Computed values

compound, case, method, remark, transition-state energy (relative to the separated reactants) [eV], activation barrier (from the adsorbed state) [eV], reaction energy (from the separated reactants to the adsorbed products) [eV], reaction energy (from the separated reactants to the separated products) [eV]
amorphous SiO₂ with 4.1 OH/nm², "reaction O-H* + MoO2Cl2 → O-MoO2Cl* + HCl at a full inhibitor layer of 1,2,4-triazole (bound by triazole + OH* → C2H2N3* + H2O; 3.4 per nm²), 1.45 nm² of surface per supercell", ωB97M-V//r²SCAN+rVV10, not checked against measurements; one patch of a glass that a learned potential made; the slab has a lower form, 1.40, 2.46, 1.03, 0.63